HSE06 run on HfZrO4 (Pc), C on O's site next to Ga on Hf's site, polar orthorhombic phase, Hf and Zr in alternate (001) planes, charge 0, spin 1/2, on the O site with 2 Hf and 1 Zr at a mean 2.11 Å, about C1 symmetry, nucleus: O with 1 Ga at 1.95 Å and 2 Zr at 2.02 to 2.10 Å, 2.96 Å from the atom with the most spin (remark: this charge is never the stable one) finished: principal ¹⁷O hyperfine value (smallest in size) = -5.20 MHz, principal ¹⁷O hyperfine value (middle in size) = -5.36 MHz, principal ¹⁷O hyperfine value (largest in size) = -13.2 MHz, core-polarization part of the isotropic ¹⁷O hyperfine coupling = 1.86 MHz